P6$_3$/mmc AuSn(0001) with a Pm$\bar{3}$m TbHg(110) overlayer by r2SCAN+rVV10 => shortest distance across 2.72 Å
P42/mnm ZnSb2O6(100) on Cmc21 Ag2GeS3(110) by r2SCAN+rVV10 with HSE06 band edges => valence offset (film less substrate) -2.57 eV, conduction offset (film less substrate) -1.38 eV
P-3m1 MgBe2N2(10-11) on Fd-3m Ge(100) by r2SCAN+rVV10 with HSE06 band edges => valence offset (film less substrate) -0.763 eV, conduction offset (film less substrate) 3.99 eV
a-YO$_{1.09}$N$_{0.27}$ on 4H-SiC by dielectric-dependent PBE0 (remark: a learned potential made the glass) => calculated insulator gap 3.80 eV
AlZr electrode on a-Al$_2$O$_3$ by r2SCAN with HSE06 band edges (remark: a learned potential made the glass; doubtful) => hole barrier 4.64 eV
Fm$\bar{3}$m Rb$_2$SnCl$_6$(100) covered by I$\bar{4}$2d CdSnAs$_2$(110) by r2SCAN+rVV10 with HSE06 band edges => valence offset (film less substrate) 2.06 eV, conduction offset (film less substrate) -1.52 eV
Fm-3m Cu(100) on P4/nmm BaZrN2(001) by r2SCAN+rVV10 => shortest distance across 2.01 Å, interface dipole 2.85 eV
P6/mmm YSi$_2$(10$\bar{1}$0)/Fddd Ag$_2$SO$_4$(011) by r2SCAN+rVV10 with HSE06 band edges (remark: this method failed a lab check: a barrier's change between two metals on one substrate) => electron barrier 1.48 eV, hole barrier 1.68 eV
In2Se3-tet/Bi$_2$Se$_3$ vdW heterojunction by r2SCAN+rVV10 with HSE06 band edges (remark: unreliable, as it has next to no gap) => electron barrier from the lower sheet into the upper 1.42 eV
Cmcm InVO$_4$(010) covered by P3$_1$21 Te(10$\bar{1}$0) by r2SCAN+rVV10 with HSE06 band edges => valence offset (film less substrate) 3.85 eV, conduction offset (film less substrate) -0.387 eV
V$_3$Nb electrode on a-HfSiO$_4$ by DFT-r2SCAN (remark: a learned potential made the glass) => work function of the parted electrode 3.78 eV, unrelaxed work of separation 2.18 J/m²
Fm-3m Co2FeAl(110) on I-42d CuInSe2(110) by r2SCAN+rVV10 with HSE06 band edges (remark: this method failed a lab check: a barrier's change between two metals on one substrate) => electron barrier -0.376 eV, hole barrier 1.12 eV
Pnna GeAsSe(001) on C2/c LuNbO4(010) by r2SCAN+rVV10 with HSE06 band edges => valence offset (film less substrate) 2.31 eV, conduction offset (film less substrate) -0.616 eV
P$\bar{3}$1m Ta$_2$N(0001) with a Fm$\bar{3}$m Cu(111) overlayer by r2SCAN+rVV10 => work of separation 4.40 J/m², shortest distance across 2.47 Å, contact potential -0.0115 eV
I$\bar{4}$2d ZnGeP$_2$(100) with a Fm$\bar{3}$m LaBi(100) overlayer by r2SCAN+rVV10 (remark: this method failed a lab check: work of separation) => work of separation 0.782 J/m²
P2$_1$/c Ba$_3$As$_{14}$(010) with a Fm$\bar{3}$m Al(110) overlayer by r2SCAN+rVV10 (remark: this method failed a lab check: work of separation) => work of separation 0.797 J/m²
a-SiO$_2$/a-HfO$_2$ interface with GdO_x interlayer by DFT-r2SCAN (remark: a learned potential made the glass) => threshold shift -0.396 V, added thickness 2.65 Å, energy per cation from its crystalline oxide -0.181 eV
Pnma Co2Si(101) on I4/m Nb5Se4(110) by r2SCAN+rVV10 => work of separation 2.47 J/m², shortest distance across 2.25 Å, contact potential 1.15 eV
C2/m Zn$_2$V$_2$O$_7$(110) with a Fm$\bar{3}$m Al(111) overlayer by r2SCAN+rVV10 => shortest distance across 1.80 Å, interface dipole -1.00 eV
Ama2 Sr$_2$GeSe$_4$(100) with a R$\bar{3}$c LaCuO$_3$(11$\bar{2}$0) overlayer by r2SCAN+rVV10 => shortest distance across 1.80 Å, interface dipole 2.69 eV
Pm-3m YMg(111) on Pn-3m SiC2N4(111) by r2SCAN+rVV10 with HSE06 band edges (remark: this method failed a lab check: a barrier's change between two metals on one substrate) => electron barrier 1.77 eV, hole barrier 3.79 eV
Fm$\bar{3}$m KI(110) covered by P4mm BaTiO$_3$(110) by r2SCAN+rVV10 with HSE06 band edges => valence offset (film less substrate) -0.808 eV, conduction offset (film less substrate) -2.23 eV
R$\bar{3}$m Sb$_2$Te$_3$(0001) with a P6$_3$/mmc Zr(0001) overlayer by r2SCAN+rVV10 => shortest distance across 2.83 Å, interface dipole 0.0738 eV
antimonene/PtTeSe vdW heterojunction by r2SCAN+rVV10 => binding energy 14.6 meV/Å², spacing 3.44 Å, interface dipole -0.372 eV
R$\bar{3}$m GeSb$_2$Te$_4$(0001) with a R$\bar{3}$m PtCoO$_2$(0001) overlayer by r2SCAN+rVV10 => shortest distance across 2.50 Å, interface dipole 0.953 eV
P$\bar{4}$m2 AlInP$_2$(112) [zincblende (110)] with an I4/mmm Pt$_2$Si(112) overlayer by r2SCAN+rVV10 (remark: this method failed a lab check: work of separation) => work of separation 1.91 J/m²
P$\bar{4}$m2 AlGaAs$_2$(100) [zincblende (110)] covered by P3$_1$21 BaZnO$_2$(10$\bar{1}$2), lattice match 2 by r2SCAN+rVV10 with HSE06 band edges => valence offset (film less substrate) -2.35 eV, conduction offset (film less substrate) -0.117 eV
I4/m Nb$_5$Se$_4$(110) with a Fm$\bar{3}$m Cu(110) overlayer by r2SCAN+rVV10 => work of separation 1.77 J/m², shortest distance across 2.27 Å, contact potential 0.781 eV
InSe/PtO$_2$ vdW heterojunction by r2SCAN+rVV10 with HSE06 band edges (remark: this method failed a lab check: barrier for holes) => hole barrier from the lower sheet into the upper -1.68 eV
monolayer GaS on graphite by r2SCAN+rVV10 with HSE06 band edges (remark: this method failed a lab check: a barrier's change between two contacts, against spectra) => electron barrier 1.00 eV, hole barrier 2.27 eV
P$\bar{6}$m2 GaSe(0001) with a P6$_3$/mmc Zr(0001) overlayer by r2SCAN+rVV10 => shortest distance across 2.58 Å, interface dipole -0.594 eV
F$\bar{4}$3m ZnSe(111)A with a P6$_3$/mmc Ti$_2$AlN(0001) overlayer by r2SCAN+rVV10 => shortest distance across 2.50 Å, interface dipole 1.58 eV